DFT results

[r²SCAN] orthorhombic Mg2Au2Ga (space group #71), under biaxial strain of +2% in the (010) plane: longest Mg bond length in the first coordination shell = 3.633 angstrom, lattice strain perpendicular to the (010) planes = -1.662 %
[PET-OMat-S (machine-learned potential)] cubic NbRu (space group #221), keeping the VRu lattice: compression modulus = 465 GPa
[PBEsol] orthorhombic V4CuNi3 (space group #42), under biaxial strain of +1.5% in the (001) plane: near-Fermi-level density of states (DOS, window half-width ≈ 0.2 eV) = 1.179 states/eV per atom, E(ε) − E(0) = 5.817 meV/atom, half-trace of the in-plane stress tensor (compression negative) = 5.335 GPa
[LDA] orthorhombic SnBrI (space group #62): m_h* (harmonic average over directions) = 0.562 m0
[AM05] trigonal HgCd2S2Te (space group #156) (remark: doubtful: it includes the strain energy of another functional's geometry): E_f = -0.40 eV atom⁻¹
[r2SCAN+D3(BJ)] Nb2VS4Te2 (space group P3m1): near-Fermi-level density of states (DOS, window half-width ≈ 0.2 eV) = 0.745 states/eV per atom, spin polarisation in the vicinity of the Fermi level = -12.23 %, maximum spin magnetic moment on a single atom = 1.227 μ_B
[r2SCAN+SOC] tetragonal Al4SbSe3 (space group #139): V/N = 20.9 Å3/atom
[PET-MAD-S 1.6+D3(BJ) (machine-learned potential)] AlSeCl (space group Pmmn), at 2 GPa: V/N = 20.3 Å3/atom
[PET-OMAD-S (machine-learned potential)] monoclinic Sc2Ge2Te7 (space group #12): E_f = -0.33 eV atom⁻¹
[PBEsol] cubic IrMn7 (space group #225) (remark: doubtful): E_f = -0.03 eV atom⁻¹
[HSE06] LaAu2 (space group Cmmm): computed energy band gap = 0.00 eV
[PBEsol] tetragonal Ag2ZnSiS4 (space group #82): compression modulus = 74 GPa